Calculated properties

Crystal	Symmetry	Theory	N(E_F) [per eV per atom]
orthorhombic Sc2VRu3	Cmmm	r2SCAN	0.31